DFT results

| compound | case | method | electronic density of states near the Fermi level (within about 0.4 eV) [states/eV per atom] |
|---|---|---|---|
| epsilon-FeSi-type NiSi | substitutional Co impurity at the Ni site, dopant: Co, 12.5% | r2SCAN | 0.301 |